Computed values

We ran r²SCAN-D4//ωB97X-D3(BJ) on the product adduct of the vapor-phase abstraction step RuF₅ + GeH₃ → RuF₄ + GeH₃F (quintet) (remark: not checked against measurements) and found that its enthalpy at 298 K relative to the separated reactants is -297.9 kJ/mol.
When the reactant complex of the gas-phase protolysis ScCp2Cl + CH3OH → Sc(CH3O)Cp2 + HCl (singlet) is calculated with r²SCAN-D4//ωB97X-D3(BJ) (remark: not checked against measurements), the enthalpy at 298 K relative to the separated reactants is -79.3 kJ/mol.
We ran PW6B95-D3(BJ)//ωB97X-D3(BJ) on the product complex of the gas-phase protolysis V(N(CH3)2)4 + CH3OH → V(N(CH3)2)3(CH3O) + HN(CH3)2 (doublet) (remark: not checked against measurements) and found that its enthalpy at 298 K relative to the separated reactants is -57.0 kJ/mol.
We ran r²SCAN-D4//ωB97X-D3(BJ) on the product complex of the gas-phase reaction Hf(CH3O)(MeCp)2(CH3) + SiH(NH2)3 → HfH(MeCp)2(CH3) + Si(NH2)3(OCH3) (singlet; second reactant: a molecular model of a hydride on nitride; surface modeled: silicon nitride) (remark: not checked against measurements) and found that its enthalpy at 298 K relative to the separated reactants is 4.0 kJ/mol.
We ran r²SCAN-D4//ωB97X-D3(BJ) on the entrance-channel complex of the gas-phase Mo(OH)$_{2}$F$_{4}$ + H$_{2}$O → Mo(OH)$_{3}$F$_{3}$ + HF protolysis (spin multiplicity 1) (remark: not checked against measurements) and found that its enthalpy at 298 K relative to the separated reactants is -49.6 kJ/mol.
We ran PBE0-D3(BJ)//ωB97X-D3(BJ) on the reactant complex of the gas-phase oxidative addition Ir(MeCp) + HBr → IrH(MeCp)Br (triplet) (remark: not checked against measurements; strong spin-orbit coupling is left out) and found that its enthalpy at 298 K relative to the separated reactants is -100.9 kJ/mol.
We ran ωB97M-V//ωB97X-D3(BJ) on the product complex of the gas-phase protolysis MnCp2 + CH3C(O)OH → Mn(CH3C(O)O)Cp + CpH (sextet) (remark: not checked against measurements; a ground state's spin is unsure) and found that its enthalpy at 298 K relative to the separated reactants is -75.5 kJ/mol.
When the reactant complex of the gas-phase ligand exchange TaH2(CH3)Cl2 + BH3 → TaH3Cl2 + BH2CH3 (singlet) is calculated with PBE0-D3(BJ)//ωB97X-D3(BJ) (remark: not checked against measurements), the enthalpy at 298 K relative to the separated reactants is -175.3 kJ/mol.